Simulation summary

HSE06 on r²SCAN geometries predicts that an O atom (bonded to 1 In and 3 Zn; 2.99 Å from the defect) at interstitial H (charge -1; as a hydroxyl; nearest metals Zn at 2.4 Å, Zn at 2.5 Å, Zn at 2.8 Å, Zn at 2.8 Å and Zn at 2.8 Å) in amorphous ternary oxide containing indium and zinc in a mole ratio of 1 to 1 (remark: such values missed their lab check; a learned potential made the glass; it may ionize in a larger cell; metals trap two of the electrons, and in HSE06 such forms are almost never as stable as charge +1) has a C_Q(¹⁷O) of -2.70 MHz.
HSE06 on r²SCAN geometries gives an O atom (neighbours Ga at 1.88 Å (which has 5 O), Ga at 1.89 Å (4 O), Ga at 1.95 Å (4 O); 2.91 Å from the defect) at an O vacancy (charge 0; the missing O was bonded to 3 Ga; nearest metals Ga at 2.1 Å, Ga at 2.1 Å, Ga at 2.3 Å, Ga at 3.0 Å and Ga at 3.2 Å) in amorphous Ga2O3 (a-Ga2O3) (remark: such values missed their lab check; a learned potential made the glass) a C_Q(¹⁷O) of 4.62 MHz and a quadrupole asymmetry parameter η of 0.45.